Within r²SCAN, a Ga atom (bonded to 4 O; 3.36 Å from the defect) at an O vacancy holding one H (charge +1; as H on metal; the missing O was bonded to 3 Ga; nearest metals Ga at 1.8 Å, Ga at 1.9 Å, Ga at 2.8 Å, Ga at 3.5 Å and Ga at 3.7 Å) in a-GaZnO (Ga:Zn = 2:1) (remark: such values missed their lab check; a learned potential made the glass; includes a lasting rearrangement of the glass) is found to have a ⁷¹Ga quadrupole coupling C_Q (eQV_zz/h) of 14.3 MHz and an asymmetry parameter η of the electric field gradient tensor of 0.28.